Simulation summary

Compound, Space group, Method, Enthalpy of formation [eV atom⁻¹]
Cs2ZrO3, Cmcm, DFT (r2SCAN), -2.67
BaHf(AsO4)2, C2/m, DFT (r2SCAN), -2.42
CeHf3O8, P1, DFT (r2SCAN), -3.72
Sc2In4O9, P-3c1, DFT (r2SCAN), -2.48